| Crystal | Space group | Case | Functional | Remark | Result | measured |
|---|---|---|---|---|---|---|
| MgP2SnS6 | C2 | two-dimensional (2D) nanosheet, 1 layer thick | r²SCAN+rVV10 | - | cleaving energy 0.23 J m-2 | - |
| InGaP2 | R-3m | O at the P position, 1 in every 14 substituted | PBE | - | density of electronic states g(E) within roughly 0.4 eV on either side of the Fermi level 0.398 states/eV per atom | - |
| W4Re | R-3m | (0001) face, slab thickness = 4.5 Å | LDA | - | work function Φ 4.18 eV | - |
| InAlSb2 | R3m | (11-20) face, slab thickness = 8.9 Å | LDA | - | EA 4.23 eV | - |
| SrHfMoO6 | F-43m | neutral Li interstitial, 36-atom simulation cell | PBE | - | displacement d_max of the most displaced host atom 0.352 Å | - |
| Ca4In4Sb3As | R3m | - | PET-OMAD-S (machine-learned potential) | - | compression modulus 39 GPa | - |
| TiSnTe4 | Imma | (110) surface, 11.4 Å film | AM05 | - | density of electronic states g(E) within roughly 0.2 eV on either side of the Fermi level 0.467 states/eV per atom | - |
| GeSiCSn | R3m | As substituting for Sn, 1 in 7 | PBE+D3(BJ) | - | substitution energy 1.62 eV | - |
| LaTaO4 | C2/m | (001) face, slab thickness = 14.2 Å | PBE | - | ionization potential (IP) 5.87 eV | - |
| GaAlPSb | R3m | Ge at the P position, 1 in every 7 substituted | MACE-MPA-0 (machine-learned potential) | - | substitution energy 0.84 eV | - |
| Al6AsP2Sb3 | Cm | - | PBE | - | directionally averaged hole effective mass (harmonic mean) 0.223 m_e | - |
| WSiO4 | I4_1md | (110) face, slab thickness = 8.7 Å | RPBE | - | ionization potential (IP) 4.65 eV | - |
| Al2BAs3 | P3m1 | (11-20) face, slab thickness = 7.7 Å | SCAN | doubtful: it includes the strain energy of another functional's geometry | E_surf 0.68 J m-2 | - |
| SbBr3 | C2/m | two-dimensional (2D) nanosheet, number of layers: 4 | PET-MAD-S 1.6+D3(BJ) (machine-learned potential) | - | cleaving energy 0.20 J m-2 | - |
| Sc2Se3 | Pnma | (010) face, slab thickness = 5.7 Å | HSE06 | - | calculated Eg 2.23 eV | bulk Sc2Se3 (Fddd): band gap 2.13 eV |
| NiZnInSb | P3m1 | - | LDA | - | density of electronic states g(E) within roughly 0.2 eV on either side of the Fermi level 0.398 states/eV per atom; average Fermi velocity 7.691 10⁵ m/s | - |
| InAlO3 | R3c | - | r2SCAN | - | compression modulus 191 GPa | - |
| InGaAlP3 | P3m1 | - | PBEsol | - | formation energy per atom -0.37 eV per atom | - |
| InGaS3 | R3c | Pb at the Ga position, 1 in every 8 substituted | r2SCAN | doubtful | substitution energy 1.22 eV | - |
| NbAs2 | C2/m | (100) face, slab thickness = 4.1 Å | PET-OMAD-S+D3(BJ) (machine-learned potential) | - | E_surf 1.73 J m-2 | - |
| InGaN2 | P-4m2 | neutral H interstitial, 32-atom host supercell, chemical potentials taken from the elemental phases | PBE | - | formation energy 1.09 eV | - |
| CO2 | P3_121 | - | PBEsol | - | lattice parameter a 4.028 Å; lattice constant c 4.593 Å | - |
| B4N3P | Cm | (010) face, slab thickness = 4.1 Å | PBEsol | - | average nearest-neighbour interatomic distance 1.541 Å; extent of the slab's atomic coordinates along the surface normal 3.589 Å; shortest interatomic distance 1.429 Å | - |
| HfNbAlC | P-3m1 | (11-20) surface, 6.4 Å film | PBE | - | work function Φ 3.36 eV | - |